LAK on r²SCAN geometries run on AlP (F-43m) with C on 1.56% of the Al sites (3.8×10²⁰ cm⁻³), periodic array of neutral dopants, at the undoped r2SCAN lattice, no spin-orbit coupling (remark: not checked against measurements) finished: spin magnetic moment per dopant atom = 0.95 Bohr magnetons, local magnetization on C = 0.13 Bohr magnetons, local magnetic moment on the neighbors of C = 0.17 Bohr magnetons
LAK on r²SCAN geometries run on cerium-doped α-Ga2O3, R-3c, with Ce substituting for 1.56% of the Ga atoms (6.5×10²⁰ /cm³), periodic array of neutral dopants, at the undoped r2SCAN lattice, no spin-orbit coupling (remark: not checked against measurements; dopant states pin the Fermi level, so the carrier count is an estimate) finished: spin magnetic moment per dopant atom = 0.93 Bohr magnetons, local magnetization on Ce = 0.92 Bohr magnetons, local magnetic moment on the neighbors of Ce = -0.04 Bohr magnetons
TASK on r²SCAN geometries run on AlAs (F-43m) with Sn on 1.56% of the Al sites (3.4×10²⁰ cm⁻³), periodic array of neutral dopants, at the undoped r2SCAN lattice, no spin-orbit coupling (remark: not checked against measurements; dopant states pin the Fermi level, so the carrier count is an estimate) finished: spin magnetic moment per dopant atom = 0.71 Bohr magnetons, local magnetization on Sn = 0.11 Bohr magnetons, local magnetic moment on the neighbors of Sn = 0.18 Bohr magnetons
HSE06 on r²SCAN geometries run on GaN (P63mc) with Ti on 2.78% of the Ga sites (1.2×10²¹ cm⁻³), periodic array of neutral dopants, at the undoped r2SCAN lattice, site symmetry m, no spin-orbit coupling (remark: not checked against measurements; another form is close in energy, and other methods may prefer it) finished: spin magnetic moment per dopant atom = 1 Bohr magnetons, local magnetization on Ti = 0.85 Bohr magnetons, local magnetic moment on the neighbors of Ti = -0.03 Bohr magnetons
LAK on r²SCAN+rVV10 geometries run on HfS2 (P-3m1) with As replacing 5.56% of the S atoms, i.e. 1.7×10²¹ As atoms per cm³, bulk layered crystal, periodic array of neutral dopants, at the undoped r2SCAN+rVV10 lattice, no spin-orbit coupling (remark: not checked against measurements; its carriers are neither clearly free nor bound) finished: spin magnetic moment per dopant atom = 0.99 Bohr magnetons, local magnetization on As = 0.29 Bohr magnetons, local magnetic moment on the neighbors of As = 0.07 Bohr magnetons
LAK on r²SCAN geometries run on Zn2SnO4 (P4122) with Mo on 12.5% of the Zn sites (3.1×10²¹ cm⁻³), periodic array of neutral dopants, site beside 6 O, at the undoped r2SCAN lattice, no spin-orbit coupling (remark: not checked against measurements) finished: spin magnetic moment per dopant atom = 3 Bohr magnetons, local magnetization on Mo = 2.52 Bohr magnetons, local magnetic moment on the neighbors of Mo = 0.16 Bohr magnetons
r²SCAN run on InAlP2:Ge (P-4m2, 12.5% of In sites, [Ge] = 1.4×10²¹ cm⁻³), ordered alloy, periodic array of neutral dopants, at the undoped r2SCAN lattice, no spin-orbit coupling (remark: not checked against measurements) finished: spin magnetic moment per dopant atom = 0.75 Bohr magnetons, local magnetization on Ge = 0.12 Bohr magnetons, local magnetic moment on the neighbors of Ge = 0.22 Bohr magnetons